DFT results

According to DFT-r2SCAN, RbLaPd2H6 in C2/c has a splitting of the top two valence bands of 0.19 eV.
According to r2SCAN+rVV10, K3ErBi2Te6 in C2/m has a splitting of the top two valence bands of 0.02 eV.
According to r2SCAN+rVV10, Cs4ZnSb2 in R-3m has a splitting of the top two valence bands of 0.19 eV.
At the DFT-r2SCAN level, BaNbO3 in P63/mmc shows a splitting of the top two valence bands of 1.27 eV.
According to DFT-r2SCAN, NaCa2LaS4 in P2/m has a splitting of the top two valence bands of 0.00 eV.
According to r2SCAN+rVV10, C24H26N4 in P-1 has a splitting of the top two valence bands of 0.01 eV.
At the r2SCAN+rVV10 level, Ga2TeS2 in Cc shows a splitting of the top two valence bands of 0.00 eV.
According to r2SCAN+rVV10, VC10O6N3H8 in C2 has a splitting of the top two valence bands of 0.07 eV.
At the r2SCAN+rVV10 level, Sc3SeBr4Cl3 in P3m1 shows a splitting of the top two valence bands of 0.00 eV.
According to DFT-r2SCAN, Na3In3SnS8 in R-3m has a splitting of the top two valence bands of 0.00 eV.
According to r2SCAN+rVV10, RbAsSe2 in C2/c has a splitting of the top two valence bands of 0.01 eV.
According to r2SCAN+rVV10, acetamide (C2H5NO) in R3c has a splitting of the top two valence bands of 0.00 eV.